Calculated properties

Rb2PdH4 (I4/mmm, No. 139)
functional: PET-OMAD-S (machine-learned potential)
heat of formation: -0.30 eV atom⁻¹

Ca4Cd3Ag (Im-3m, No. 229)
functional: PET-OMat-S (machine-learned potential)
heat of formation: -0.34 eV atom⁻¹

CuVO3 (Cm, No. 8)
functional: r2SCAN
remark: doubtful: it includes the strain energy of another functional's geometry
heat of formation: -1.90 eV atom⁻¹

Pb3ZrTi2O9 (Pm, No. 6)
functional: SevenNet-l3i5+D3(BJ) (machine-learned potential)
heat of formation: -2.40 eV atom⁻¹

K3WS4 (I-43m, No. 217)
functional: r2SCAN
heat of formation: -1.14 eV atom⁻¹

Cd4OSe2S (Pc)
functional: r2SCAN
heat of formation: -0.85 eV atom⁻¹

Sr2Cu2SbAs (Imma, No. 74)
functional: r2SCAN
heat of formation: -0.76 eV atom⁻¹

Al3GaTeSeS2 (Pm, No. 6)
functional: AM05
heat of formation: -0.54 eV atom⁻¹

ordered CuI0.75Cl0.25 (P-43m, No. 215)
functional: PBEsol
heat of formation: -0.29 eV atom⁻¹

Co5Al3 (Cmmm)
functional: PBEsol
heat of formation: -0.40 eV atom⁻¹

ordered GaP0.8Sb0.2 (I-4, No. 82)
functional: r2SCAN
heat of formation: -0.44 eV atom⁻¹

YAuSi (P-6m2, No. 187)
functional: LDA
remark: doubtful: it includes the strain energy of another functional's geometry
heat of formation: -0.89 eV atom⁻¹

Mn2Co3Ge (Cmmm, No. 65)
functional: vdW-DF2
remark: doubtful: it includes the strain energy of another functional's geometry
heat of formation: 0.03 eV atom⁻¹

Mg2Pd (I4/mcm, No. 140)
functional: r2SCAN
heat of formation: -0.53 eV atom⁻¹

LaRh2SbAs (P4/nmm, No. 129)
functional: r2SCAN
heat of formation: -1.05 eV atom⁻¹

Nb6Si3S3Te2Se (P31m, No. 157)
functional: LDA
remark: doubtful: it includes the strain energy of another functional's geometry
heat of formation: -0.62 eV atom⁻¹

Bi8SeS5 (C2/m)
functional: r²SCAN+D3(BJ)
remark: doubtful: it includes the strain energy of another functional's geometry
heat of formation: -0.30 eV atom⁻¹

Ta2Co5NiAl4 (I4/mmm)
functional: TM
remark: doubtful: it includes the strain energy of another functional's geometry
heat of formation: -0.47 eV atom⁻¹

Sc5Sb4Bi (Immm, No. 71)
functional: LDA
remark: doubtful: it includes the strain energy of another functional's geometry
heat of formation: -0.96 eV atom⁻¹

Ti4CuAg5 (Amm2, No. 38)
functional: r²SCAN+D3(BJ)-ATM
remark: doubtful: it includes the strain energy of another functional's geometry
heat of formation: 0.10 eV atom⁻¹

La3P2S (P-3m1, No. 164)
functional: optB86b-vdW
remark: doubtful: it includes the strain energy of another functional's geometry
heat of formation: -1.92 eV atom⁻¹

Mg5Rh6Bi (Cmmm, No. 65)
functional: PET-OMAD-S (machine-learned potential)
heat of formation: -0.43 eV atom⁻¹

LaIrO4 (P21/c)
functional: vdW-DF-cx
remark: doubtful: it includes the strain energy of another functional's geometry
heat of formation: -2.08 eV atom⁻¹

ordered InTe0.5Se0.5 (Cm, No. 8)
functional: rVV10
remark: doubtful: it relaxed to a cell whose proportions differ from the given one's by over 8%
heat of formation: -0.36 eV atom⁻¹

ordered CdAs0.75P1.25 (P1, No. 1)
functional: HSE06
heat of formation: -0.15 eV atom⁻¹

LaZrTe3 (C2/m, No. 12)
functional: PET-MAD-S 1.6 (machine-learned potential)
heat of formation: -1.44 eV atom⁻¹

RhAsP (P21/c, No. 14)
functional: r2SCAN
heat of formation: -0.68 eV atom⁻¹

MoCr8 (I4/mmm, No. 139)
functional: PET-OMat-S (machine-learned potential)
heat of formation: 0.04 eV atom⁻¹

Ba3Au3In6SiGe2 (Fmm2)
functional: PBEsol
heat of formation: -0.53 eV atom⁻¹

Cs2MnCl4Br2 (I4/mmm, No. 139)
functional: PBEsol
heat of formation: -1.46 eV atom⁻¹

CoNi3Cu2Al6 (P4mm, No. 99)
functional: PET-OMat-S (machine-learned potential)
heat of formation: -0.49 eV atom⁻¹

Y2Sc4Al3InN10 (C2/m, No. 12)
functional: SevenNet-0 (machine-learned potential)
heat of formation: -1.38 eV atom⁻¹